First-principles data

Formula; Symmetry; Theory; Result
Ba3Ga2Sb4; C2/c, #15; r2SCAN+rVV10; calculated band gap 0.56 eV
Hf2ZrNiPd3As4; Pm, #6; DFT (r2SCAN); DOS at EF 0.099 per eV per atom
La2MgPd4P3; P-4m2; DFT (r2SCAN); "La 5d partial density of states at the Fermi level per eV per La atom 0.71; La 4f partial density of states at the Fermi level per eV per La atom 0.087; Pd 4d partial density of states at the Fermi level per eV per Pd atom 0.26; P 3p partial density of states at the Fermi level per eV per P atom 0.38"
TaNS; R-3m, #166; r2SCAN+rVV10 shifted to the HSE06 gap; "calculated onset energy in excess of the band gap Eg 0.03 eV; photon energy at which the direct absorption coefficient reaches 10 μm⁻¹ 1.99 eV; α_direct at λ = 589 nm 15 per μm; ideal solar cell efficiency for a 0.5 μm thick absorber with direct absorption only 30.6 %"